First-principles data

YbAu2 (I4/mmm), (110) surface, 12.9 Å film by r²SCAN -> z_max − z_min of the slab's atomic positions 10.59 Å